First-principles data

SevenNet-l3i5 (machine-learned potential) run on trigonal vanadium molybdenum carbide (VMoC) (P3m1) finished: ΔH_f = -0.3 eV/atom
r2SCAN meta-GGA run on rhombohedral magnesium tin arsenide (MgSn2As2) (R-3m), (11-20) face, slab thickness = 8.1 Å finished: E_vac − E_VBM = 4.7 eV
DFT-LDA run on orthorhombic KMgTlSiTe4 (I222), silver at the magnesium position (AgMg), substitution level 1/4 (remark: doubtful) finished: net spin magnetic moment per cell = 0.053 μ_B, max. atomic spin moment m_s = 0.008 μ_B
DFT (PBEsol) run on tetragonal U-Pt-In compound U2Pt2In(100) (P4/mbm), slab thickness = 3.8 Å (remark: not the ground state) finished: surface energy = 1.7 J m⁻²
rVV10 run on Hf2TiSnS8 (C2/m), sheet, 1 layer finished: electron affinity χ = 5.9 eV
DFT (PBEsol) run on rhombohedral Pd-Ni-Au compound Pd2NiAu(11-20) (R-3m), slab thickness = 9.6 Å finished: surface energy = 1.8 J m⁻²
DFT (PBEsol) run on Ge13Si (R3) finished: ΔH_f = 0.0 eV/atom
r2SCAN+rVV10 run on trigonal Nb2Mo2S3Se5 (P3m1) finished: cell parameter a = 3.337 Å, c-axis lattice parameter = 25.46 Å
HSE12 run on PbFCl-type NdSF(100), slab thickness = 5.8 Å finished: net magnetization = 1.0 μB per atom
r2SCAN+SOC run on hcp Ag, zirconium substitutional (ZrAg), substitution level 1/36 (remark: doubtful: it includes the strain energy of another functional's geometry) finished: substitution energy E_sub = 0.5 eV
DFT (PBEsol) run on hexagonal Y-Pt-Au-Zn compound Y3Pt2AuZn3(10-10) (P-62m), slab thickness = 6.3 Å finished: WF = 3.3 eV
DFT (PBEsol) run on rhombohedral Fe-Co-Ni compound Fe3CoNi(11-20) (R3m), slab thickness = 6.1 Å (remark: not the ground state) finished: surface energy = 2.7 J m⁻²
PET-OMAD-S (machine-learned potential) run on tetragonal La-Pd-Zn compound La4PdZn (P4/mcc) finished: ΔH_f = -0.4 eV/atom
DFT (PBEsol) run on Ti8C4O3 (C2/m), neutral C interstitial, 30-atom cell, from the pure elements finished: E_form = -1.6 eV
r2SCAN meta-GGA run on Zn3Al5 (R-3m) finished: ΔH_f = 0.0 eV/atom
PET-OMAD-S (machine-learned potential) run on orthorhombic La-Ag-Zn-Al compound La2Ag4ZnAl3 (C222), silicon at the aluminum position (SiAl) (4-fold site), substitution level 1/9 finished: substitution energy E_sub = -0.3 eV
HISS run on cesium vanadium molybdenum oxide (CsVMo2O8), (10-10)-oriented slab, thickness of about 15 Å, with substitution of the outermost Mo by W finished: E_vac − E_VBM = 5.7 eV
SevenNet-l3i5 (machine-learned potential) run on tetragonal titanium molybdenum nitride (Ti2Mo2N3) (I4/mmm) finished: polycrystalline shear modulus in the Voigt-Reuss-Hill approximation = 83.68 GPa, isotropic Young's modulus in the Voigt–Reuss–Hill (VRH) scheme = 221.9 GPa, C11 = 403.6 GPa, C12 = 120.9 GPa, C13 = 104.9 GPa, C33 = 441.6 GPa
r2SCAN+rVV10 run on gamma-PdCl2, nanosheet, layer number N = 1 finished: E_vac − E_VBM = 6.7 eV
r2SCAN+rVV10 run on rhombohedral tin germanide (SnGe) (R-3m), silicon at the tin position (SiSn) (next to 4 Ge), substitution level 1/16 finished: near-Fermi-level density of states (DOS, window half-width ≈ 0.4 eV) = 0.111 states/eV per atom
MS-B86bl run on tetragonal Mn-Fe-Pt-Ni compound MnFe4Pt4Ni (P4mm) (remark: not the ground state) finished: near-Fermi-level density of states (DOS, window half-width ≈ 0.4 eV) = 0.666 states/eV per atom, spin polarization P close to the Fermi level = -45.18 %, max. atomic spin moment m_s = 3.761 μ_B
PET-OMAD-S (machine-learned potential) run on trigonal Pd-In compound Pd2In3 (P-3m1), lead at the indium position (PbIn) (6-fold site), substitution level 1/18 finished: substitution energy E_sub = 0.9 eV
HLE16 run on monoclinic copper titanium oxide (CuTi2O5) (C2/c) finished: max. atomic spin moment m_s = 0.433 μ_B
PET-MAD-S 1.6 (machine-learned potential) run on Sn2Ge3Te5 (Cm), (010) surface, 4.3 Å film finished: surface energy = 0.2 J m⁻²
HSE06+D3 run on monoclinic Bi3SbS2Te4 (Pm), nanosheet, layer count 2 finished: calculated lowest direct bandgap = 0.725 eV
DFT (PBEsol) run on orthorhombic Ti-Ru-Rh-Al compound Ti2Ru3RhAl2 (Pmm2), neutral antisite titanium on the ruthenium sublattice (TiRu) (next to 2 Al and 6 Ti), 32 atoms/cell finished: near-Fermi-level density of states (DOS, window half-width ≈ 0.4 eV) = 0.438 states/eV per atom
DFT (PBEsol) run on orthorhombic La-Co compound La3Co(100) (Pnma), slab thickness = 6.9 Å finished: near-Fermi-level density of states (DOS, window half-width ≈ 0.2 eV) = 1.127 states/eV per atom
DFT (PBEsol) run on orthorhombic iridium boride (IrB) (Pnma) finished: near-Fermi-level density of states (DOS, window half-width ≈ 0.4 eV) = 0.131 states/eV per atom
vdW-DF-C09 run on rhombohedral Ga-Al compound Ga2Al3(10-11) (R-3m), slab thickness = 10.0 Å (remark: doubtful: it includes the strain energy of another functional's geometry) finished: surface energy = 1.0 J m⁻²
optPBE-vdW run on hexagonal Ta-Ru-Co compound Ta2RuCo3 (P6_3/mmc), neutral missing tantalum atom (VTa), 36 atoms/cell finished: near-Fermi-level density of states (DOS, window half-width ≈ 0.4 eV) = 1.181 states/eV per atom, net spin magnetic moment per cell = 0.007 μ_B, max. atomic spin moment m_s = 0.000 μ_B
r2SCAN meta-GGA run on triclinic Ca-Pt-In compound Ca8PtIn2 (P-1), gallium at the indium position (GaIn), substitution level 1/6 finished: near-Fermi-level density of states (DOS, window half-width ≈ 0.4 eV) = 0.680 states/eV per atom
HSE06 hybrid DFT run on HfCo4Zn8 (C2/m), neutral Zn vacancy (14-fold site), 26-atom cell, from the pure elements (remark: doubtful: it includes the strain energy of another functional's geometry) finished: E_form = 1.4 eV